Relaxed structures from a DFT study of Pb on Zn's site in ZnS (F-43m)

They can include metastable forms, forms that only their symmetry keeps from distorting, and reference structures, such as a clean host or a free molecule. Many lattices were held, and may come from another functional. Learned potentials proposed many of the starting structures, and made any amorphous part.

A supercell with the defect (1 Pb, 108 S and 107 Zn atoms), relaxed in r2SCAN:
216
Lattice="0 16.1704 0 -16.1704 0 0 0 0 16.1704" pbc="T T T"
Zn -10.781 0 0
Zn -5.39 0 0
Zn -8.085 2.696 0
Zn -13.399 2.772 0.002
Zn -2.775 2.774 0.001
Zn -5.424 5.424 0.007
Zn 0 5.389 0.001
Zn -13.474 8.085 0
Zn -8.084 8.086 0
Zn -2.696 8.085 0
Zn -10.746 10.746 0.007
Zn 0 10.78 0
Zn -13.397 13.396 0.001
Zn -2.77 13.401 -0.001
Zn -8.085 13.474 0
S -9.434 1.348 1.348
S -14.822 6.736 1.348
S -1.348 9.434 1.348
S -6.736 14.823 1.348
S -4.045 1.352 1.352
S -6.744 4.047 1.351
S -1.352 4.044 1.352
S -12.069 4.101 1.36
S -4.046 6.744 1.351
S -9.418 6.753 1.357
S -12.124 9.427 1.351
S -6.751 9.419 1.357
S -14.818 12.126 1.351
S -9.427 12.124 1.351
S -4.099 12.072 1.359
S -12.127 14.819 1.352
S -14.586 1.584 1.588
S -1.575 14.596 1.574
Zn -8.085 0 2.696
Zn -10.767 2.704 2.704
Zn -5.398 2.7 2.7
Zn -13.466 5.403 2.704
Zn -8.084 5.394 2.703
Zn -2.7 5.398 2.7
Zn -10.777 8.086 2.703
Zn -5.393 8.084 2.703
Zn 0 8.085 2.696
Zn -13.471 10.772 2.7
Zn -8.086 10.777 2.703
Zn -2.703 10.768 2.703
Zn -10.773 13.471 2.7
Zn -5.402 13.467 2.703
Zn -13.397 -0.001 2.775
Zn -2.77 0.001 2.769
Zn -0.001 2.774 2.775
Zn 0.001 13.401 2.769
S -6.743 1.351 4.046
S -1.352 1.352 4.045
S -4.044 4.044 4.044
S -6.737 6.738 4.047
S -1.351 6.744 4.046
S -14.819 9.427 4.046
S -9.432 9.433 4.047
S -12.127 12.127 4.044
S -14.818 14.819 4.045
S -9.427 14.819 4.046
S -12.068 1.361 4.102
S -14.81 4.102 4.102
S -9.425 4.051 4.051
S -12.119 6.745 4.051
S -4.05 9.426 4.05
S -6.744 12.12 4.05
S -1.359 12.072 4.099
S -4.099 14.811 4.099
Zn -5.422 0.007 5.422
Zn 0 0 5.39
Zn -13.466 2.704 5.403
Zn -8.084 2.703 5.394
Zn -2.7 2.7 5.398
Zn -10.775 5.395 5.395
Zn -5.391 5.392 5.391
Zn -0.007 5.424 5.424
Zn -13.468 8.086 5.394
Zn -8.085 8.085 5.393
Zn -2.703 8.084 5.393
Zn -16.164 10.748 5.422
Zn -10.779 10.779 5.391
Zn -5.394 10.776 5.394
Zn -13.471 13.471 5.398
Zn -8.086 13.468 5.393
Zn -2.703 13.467 5.403
Zn -10.746 16.164 5.424
S -14.822 1.348 6.736
S -4.046 1.351 6.743
S -6.738 4.048 6.738
S -1.351 4.047 6.744
S -12.119 4.051 6.745
S -9.43 6.74 6.74
S -4.047 6.738 6.737
S -12.122 9.433 6.737
S -6.74 9.431 6.74
S -14.819 12.124 6.743
S -9.432 12.123 6.737
S -4.051 12.12 6.744
S -12.124 14.819 6.744
S -1.348 14.823 6.736
S -9.418 1.357 6.753
S -14.813 6.753 6.753
S -1.357 9.419 6.751
S -6.751 14.814 6.751
Zn -13.474 0 8.085
Zn -8.085 0 8.085
Zn -2.696 0 8.085
Zn -10.777 2.703 8.087
Zn -5.394 2.703 8.084
Zn 0 2.696 8.085
Zn -13.468 5.393 8.087
Zn -8.085 5.393 8.085
Zn -2.703 5.394 8.084
Zn -10.778 8.085 8.085
Zn -5.393 8.085 8.085
Zn 0 8.086 8.085
Zn -13.468 10.777 8.084
Zn -8.085 10.778 8.085
Zn -2.703 10.777 8.086
Zn -10.777 13.468 8.084
Zn -5.394 13.468 8.086
Zn 0 13.474 8.085
S -1.348 1.348 9.434
S -12.124 1.351 9.427
S -6.752 1.357 9.418
S -14.819 4.046 9.427
S -9.433 4.048 9.433
S -4.051 4.052 9.425
S -12.123 6.738 9.433
S -6.74 6.74 9.43
S -1.357 6.753 9.418
S -14.813 9.418 9.418
S -9.43 9.43 9.43
S -4.048 9.433 9.432
S -12.119 12.119 9.425
S -6.737 12.123 9.432
S -1.351 12.124 9.427
S -14.822 14.823 9.434
S -9.418 14.814 9.417
S -4.046 14.819 9.427
Zn -10.746 0.007 10.746
Zn -16.164 5.424 10.747
Zn -0.007 10.746 10.746
Zn -5.424 16.164 10.746
Zn 0 0 10.781
Zn -13.472 2.699 10.774
Zn -8.087 2.703 10.777
Zn -2.705 2.704 10.767
Zn -10.779 5.391 10.779
Zn -5.395 5.395 10.775
Zn -13.468 8.084 10.777
Zn -8.085 8.085 10.778
Zn -2.703 8.086 10.776
Zn -10.775 10.775 10.775
Zn -5.391 10.779 10.779
Zn -13.466 13.466 10.767
Zn -8.084 13.468 10.776
Zn -2.7 13.471 10.772
S -14.819 1.351 12.127
S -9.427 1.351 12.124
S -4.102 1.361 12.068
S -12.127 4.043 12.127
S -6.745 4.051 12.119
S -1.36 4.101 12.069
S -14.819 6.743 12.124
S -9.433 6.738 12.123
S -4.051 6.745 12.119
S -12.119 9.425 12.119
S -6.738 9.433 12.122
S -1.351 9.427 12.124
S -14.81 12.069 12.068
S -9.425 12.119 12.119
S -4.044 12.127 12.127
S -12.069 14.81 12.069
S -6.744 14.819 12.124
S -1.352 14.818 12.126
Zn -2.775 -0.001 13.397
Zn -0.002 2.771 13.399
Zn -0.001 13.396 13.397
Zn -13.399 16.169 13.399
Zn -8.085 0 13.474
Zn -10.774 2.699 13.472
Zn -5.403 2.704 13.466
Zn -13.472 5.397 13.472
Zn -8.087 5.393 13.468
Zn -2.705 5.403 13.466
Zn -10.777 8.084 13.468
Zn -5.394 8.086 13.468
Zn 0 8.085 13.474
Zn -13.466 10.767 13.466
Zn -8.084 10.777 13.468
Zn -2.7 10.772 13.471
Zn -10.767 13.466 13.466
Zn -5.398 13.471 13.471
S -1.588 1.584 14.587
S -14.587 14.582 14.586
S -6.736 1.348 14.822
S -12.128 1.351 14.819
S -14.82 4.043 14.819
S -9.427 4.046 14.819
S -4.102 4.102 14.81
S -12.124 6.743 14.819
S -1.348 6.736 14.822
S -6.752 6.753 14.814
S -14.822 9.434 14.822
S -9.418 9.418 14.814
S -4.046 9.427 14.819
S -12.068 12.069 14.81
S -6.744 12.124 14.819
S -1.352 12.126 14.818
S -9.434 14.822 14.822
S -4.045 14.819 14.818
Pb -16.163 0.007 16.163
Zn -10.746 5.424 16.164
Zn -5.422 10.748 16.164
